Computed values

beta-Ga2O3 (space group C2/m), Mo on Ga's site, on the Ga site with 6 O neighbours at a mean 2.00 Å, net spin 2 μB at charge +1 and 3 μB at charge 0 by DFT (r2SCAN) (remark: such energies were too low in their lab check) → vertical photoionisation energy for electron release from charge state 0 1.55 eV
MoP (molybdenum phosphide) (space group P6̄m2), Rh interstitial defect (Rhᵢ) by RPBE on r2SCAN geometries (remark: not checked against measurements) → heat of solution of Rh from bulk rhodium 4.40 eV
4H-silicon carbide (space group P6₃mc), complex of an Al atom occupying a Si lattice site and an O atom occupying a C lattice site (Al_Si–O_C), 4H polytype, charge 0, spin 1/2, on the hexagonal site of C and the quasi-cubic site of Si, about C1 symmetry, nucleus: Si with 4 C at 1.87 to 1.89 Å, 2.9 Å from the atom with the most spin, the highest in isotropic coupling's size of 3 such by DD-PBE0 on HSE06 geometries → spin-up minus spin-down electron count in the atom's Voronoi cell 0.030 electrons
exchange reaction SiHCl(CH₃)₂(g) + Al(CH₃)₃(g) → SiH(CH₃)₃(g) + Al(CH₃)₂Cl(g) by PW6B95-D3(BJ)//ωB97X-D3(BJ) (remark: not checked against measurements) → H(TS) − H(separated reactants) at 298 K on the singlet (S = 0) surface 68.7 kJ mol⁻¹
a Ge dangling bond (backed by three Ge) near the interface of HfO2 on Ge(001), 0.7 Å into the Ge from interface 2, the lower (001) face of Ge against HfO2, total charge -1, reaction: Ge-H + H in a bond of the channel → bare Ge + H2 by HSE06 + transition-state theory with a kT/h prefactor (remark: one path at one site in one model; the bonds that change differ from those named; not checked against measurements) → log10 kf (kf in s⁻¹, ZPE-corrected) at 125 °C 4.0, log10 kf (kf in s⁻¹, ZPE-corrected) at 400 °C 7.9, log10(k_reverse [s⁻¹]) at 125 °C, incl. ZPE -6.6, log10(k_reverse [s⁻¹]) at 400 °C, incl. ZPE 1.6
non-crystalline In-Zn oxide of metal composition In:Zn = 5:1, Zn atom (bonded to 5 O; 3.77 Å from the defect) at an O vacancy (charge 0; the missing O was bonded to 3 In; nearest metals In at 1.8 Å, In at 1.9 Å, In at 2.2 Å, Zn at 3.4 Å and Zn at 3.5 Å) by HSE06 on r2SCAN geometries (remark: such values missed their lab check; a learned potential made the glass; it may ionize in a larger cell; includes a lasting rearrangement of the glass) → ⁶⁷Zn quadrupole coupling C_Q (eQV_zz/h) -21.6 MHz
first transition state in the aqueous oxidation of the Ge-Si bond of GeH3-SiH3 (a cluster model of SiGe) by H2O2 with NH3, 3 further explicit waters, etchant at 1 mol/L, its parts already together, multistep oxidation; at this point: Si-O forms by B3LYP-D4/C-PCM → Ge(central)–Si(leaving) bond length 2.393 Å, magnitude of the imaginary wavenumber 78 cm-1
ferroelectric LiTaO3 (space group R3c), Pt on Ta's site by hybrid DFT (HSE06) → shortest Pt–O bond length, q = 0 1.92 Å, off-centre displacement of the Pt atom at charge 0 0.09 Å, shortest Pt–O bond length, q = -1 1.99 Å, off-centre displacement of the Pt atom at charge -1 0.11 Å, shortest Pt–O bond length, q = -2 2.01 Å, off-centre displacement of the Pt atom at charge -2 0.10 Å
clean monoclinic HfO₂(1̄11) surface, F atom (bonded to 2 Hf of the surface; F-surface Hf 2.11 to 2.14 Å) of the adsorbed product of the step WF5* → WF4* + F* (earlier: WF6 dissociates at its bond to F), adsorbed at an areal density of 0.76/nm² by r2SCAN on r2SCAN+rVV10 geometries (remark: the product may have lower forms) → Bader charge on F in the ground state -0.75 e, final-state partial charge on F from Bader analysis, including the charge of the core hole 0.00 e, increase in the adsorbate's Bader electron population with the core hole (an overestimate of the charge transfer) 0.23
CH₃CHCH₂* → CH₃CHCH* + H* on Si-terminated CoSi₂(111) with 16.1 Si/nm² preadsorbed, A = 1.12 nm² by harmonic transition-state theory on RPBE//rev-vdW-DF2 (remark: the barrier may be too high, as the path starts above the reactants' lowest state) → lg(k_fwd/s⁻¹) at 200 °C -0.2, lg(k_fwd/s⁻¹) at 300 °C 2.4, lg(k_fwd/s⁻¹) at 400 °C 4.2, log10 of the reverse rate constant in s⁻¹ at 300 °C, per site at unit coverages 0.9, log10 of the reactive sticking coefficient at 300 °C -12.0
the reaction BHBr2* → BBr2* + H* on Mo(111) by harmonic transition-state theory on optB88-vdW//rev-vdW-DF2 (remark: the same calculation in rev-vdW-DF2 missed its lab check on barriers; only an estimate, as no saddle converged; further bonds break past the saddle) → log10 of the reverse rate constant in s⁻¹ at 300 °C, per site at unit coverages 9.9
gaseous CrO2(OiPr)2, name: diisopropoxodioxochromium by binary-encounter-Bethe (BEB) theory on G0W0 levels//ωB97X-D3(BJ) (remark: not checked against measurements) → total ionization cross section at an incident electron energy of 12 eV 0.314 Å², total ionization cross section at an incident electron energy of 15 eV 2.30 Å², total ionization cross section at an incident electron energy of 20 eV 7.82 Å², total ionization cross section at an incident electron energy of 30 eV 16.3 Å², total ionization cross section at an incident electron energy of 50 eV 24.1 Å², total ionization cross section at an incident electron energy of 70 eV 26.3 Å²